Calculations on an ultrathin sheet of tetradymite-type Bi<sub>2</sub>Se<sub>2</sub>Te (number of layers: 2) with RPBE+D3 yield a conduction band minimum below the vacuum level of 4.79 eV.